{"compound": "O vacancy with 2 added H atoms near the amorphous Al₂O₃/amorphous InGaZn₄O₇ interface", "system": "2.2 Å from interface 1 on the amorphous InGaZn₄O₇ side", "method": "TASK", "remark": "one site in one model; the glass itself may hold the carrier; the same calculation in HSE06 missed its lab check", "E(+2/0) − E_V, with E_V of amorphous InGaZn₄O₇ [eV]": 1.59}
{"compound": "RuO(dmpd) adsorbed on Ru(10-11)", "system": "dmpd: 2,4-dimethylpentadienyl", "method": "optB88-vdW//rev-vdW-DF2", "remark": "the same calculation in rev-vdW-DF2 missed its lab check", "E_form using solid Ru and CH₄, H₂O and H₂ gases as references [eV]": 4.31}